First-principles data

Calculations on the Co_Sc defect in CaSc2O4 (Fd-3m) with HSE yield a double acceptor level (1−/2−) above Ev of 5.30 eV and a double acceptor level (1−/2−) below Ec of 0.27 eV.
With r2SCAN+rVV10, we obtain for Rb2Hg3S4 (Ibam) an energy above the convex hull of 0.0 meV per atom, a cohesion energy of 2.51 eV per atom, a D_calc of 6.10 g/cm3 and a formation energy E_f calculated with spin–orbit coupling (SOC) of -0.721 eV per atom.
Calculations on the (001) surface of FeSiB (C2/m) (ending in Si over Fe) with r²SCAN yield a surface energy σ of 2.00 J/m2.
Calculations on the Va_Ti defect in TiS2 (R-3m) (in the growth environment that most promotes this defect) with r2SCAN+rVV10 with HSE06 band edges (remark: further charges may be stable) yield a defect formation energy ΔHD,q (q = +2, EF = EV) of 2.28 eV, a defect formation energy ΔHD,q (q = +1, EF = EV) of 2.88 eV, a defect formation energy ΔHD,q (q = 0, EF = EV) of 2.40 eV, a defect formation energy ΔHD,q (q = -1, EF = EV) of 3.24 eV, a defect formation energy ΔHD,q (q = -2, EF = EV) of 3.26 eV and a defect formation energy ΔHD,q (q = -4, EF = EV) of 4.37 eV.
With r2SCAN+rVV10, we obtain for LaI2 (I4/mmm) an area-normalized exfoliation energy of 16.7 meV/Å², a layer exfoliation energy (ΔE_exf) of 86 meV per atom, a density of states D(EF) of the free-standing layer of 0.38 per eV per atom, a monolayer WF of 3.82 eV and a net moment μ_net of the free-standing layer of 0.17 μB per formula unit.
With r2SCAN+U, we obtain for the (11-22) surface plane of Fe2(SeO3)3 (P63/m) (terminated by O (out of SeO), with 2 O (out of 3 O), SeO, 2 Fe (out of Fe2SeO), SeO (out of Fe2SeO), O (out of 3 O), Se (out of SeO) and O beneath) an outward relaxation of surface O atoms relative to the slab center of 0.33 Å.
Calculations on the Va_Te defect in BiSb3Te6 (Cm) (site at 0.77 0 0.59, multiplicity 2, Wyckoff letter a) with r2SCAN+rVV10 with HSE06 band edges (remark: further charges may be stable) yield a transition level (2+/0) above Ev of 0.32 eV and a transition level (2+/0) below Ec of 0.20 eV.
With HSE, we obtain for the (101) surface plane of Be2SnSiP4 (I-4) (P-terminated, with Be and P beneath, from the bulk band edges) an electron affinity (EA) of 3.94 eV.
Calculations on Sc on Mg's site in Mg3Al14O24 (Cm) (site 2a at 0.17 0 0.42) with r2SCAN with HSE06 band edges (remark: further charges may be stable) yield an unpaired electron number in the q = +1 state of 0.00 and an unpaired electron number in the q = 0 state of 1.
With r²SCAN, we obtain for the (10-1) surface plane of Ba5B4O10F2 (C2/c) (Ba-terminated, with O beneath, from the bulk band edges) an E_vac − E_VBM of 4.85 eV.
Calculations on a dilute Si solute in SrAg4Sb2 (R-3m) with r²SCAN (remark: it replaces Sb) yield a ΔH_sol at saturation of 0.91 eV and a volume change of -9.0 Å³ per solute atom.
Calculations on O on N's site in MgGa2GeN4 (I-42m) with r2SCAN with HSE06 band edges yield a donor level (1+/0) above Ev of 3.39 eV and a donor level (1+/0) below Ec of 0.03 eV.
Calculations on a self-trapped hole polaron in post-aragonite BaCO3 with r²SCAN yield a polaron stabilization energy of 0.76 eV, an energy level above the valence band maximum of 1.99 eV, a lattice distortion energy of 1.23 eV and a hopping activation energy Ea of 0.21 eV.
With r2SCAN+U, we obtain for the (001) surface plane of CaCoP2O7 (P-1) (O-terminated, with O and CaP beneath) a theoretical surface bandgap Eg of 3.35 eV.
With r²SCAN, we obtain for the (001) surface plane of EuPdTl2 (Cmcm) (Tl-terminated, with EuPd beneath) an E_vac − EF of 3.78 eV.
With r²SCAN, we obtain for a neutral Cu vacancy in RbCu4Se3 (P4/mmm) (Cu-rich) a formation energy of the unrelaxed defect of 0.34 eV and a ΔM_tot of 0.0 μ_B.
With r2SCAN with HSE06 band edges, we obtain for the H_i defect in Rb2WO4 (C2/m) (in the growth environment that most promotes this defect) a defect formation energy at mid-gap of 0.96 eV.
Calculations on the Cl_O defect in Ag2Zr(SeO3)2F2 (Cmce) (8f site at (0, 0.24, 0.92)) with HSE yield a donor level (1+/0) above Ev of 1.40 eV, a donor level (1+/0) below Ec of 2.35 eV, an acceptor level (0/1−) above Ev of 2.14 eV and an acceptor level (0/1−) below Ec of 1.61 eV.
Calculations on Sb on Cd's site in KCdSb (P4/nmm) (in the growth that favours it most) with r2SCAN+rVV10 with HSE06 band edges (remark: further charges may be stable) yield a defect formation energy ΔHD,q (q = +1, EF = EV) of 0.91 eV and a defect formation energy ΔHD,q (q = 0, EF = EV) of 1.27 eV.
With r2SCAN+rVV10, we obtain for the (100) surface of Cs2AgSbCl6 double perovskite (Fm-3m) (ending in AgSbCl4 over Cs2Cl2 and, on the other side, ending in Cs2Cl2 over AgSbCl4) a surface energy γ̄ (mean of top and bottom surfaces) of 0.27 J/m2 and an azimuthally averaged mean surface stress (tensile > 0) of 0.4 N/m.
With r²SCAN, we obtain for the (102) surface plane of MgCdZn2O4 (I-42m) (O-terminated, with MgCdZn2O2 beneath) a mean of the two principal surface stresses (tension positive) of -0.7 N/m.
With r²SCAN, we obtain for the (011) surface plane of GdFeO3-type BiRhO3 (terminated by half a layer of Rh, with O and Bi beneath) an energy separation of unfilled surface states below the conduction-band bottom of 0.11 eV and a mean of the two principal surface stresses (tension positive) of -0.4 N/m.
Calculations on SrCaN (R3m) with r2SCAN+rVV10 yield a layer strain upon isolation from the bulk of 0.4 %, a bulk layer spacing d of 6.68 Å and a shortest distance between atoms in adjacent layers of 4.59 Å.
Calculations on the (100) surface plane of rutile NbO2 (O-terminated, with Nb beneath) with r²SCAN yield a surface energy σ of 1.18 J/m2.